Computed values

[harmonic transition-state theory on optB88-vdW//rev-vdW-DF2] Hacac* → acac* + H* on the Rh(100) surface, Hacac: acetylacetone (enol), acac: acetylacetonate (remark: the same calculation in rev-vdW-DF2 missed its lab check on barriers): log10 of the forward rate constant in s⁻¹ (200 °C) = 5.3, log10 of the forward rate constant in s⁻¹ (300 °C) = 6.7, log10 of the forward rate constant in s⁻¹ (400 °C) = 7.8, log10 of the backward rate constant in s⁻¹ (300 °C, per site at unit coverages) = 5.1, log10 of the reaction probability per collision from the gas (300 °C) = 0.0